DFT results

Crystal  Case  Functional  Length of the bond between As and the carboxyl O of the ligand [Å]  Length of the terminal As–oxo bond [Å]
aqueous [AsO2(C2O4)]³⁻  trigonal pyramidal, singlet, ligand bound by 1 carboxyl O; ligand, in any protonation state: oxalate  B3LYP-D4/C-PCM with no outer waters  2.308  1.710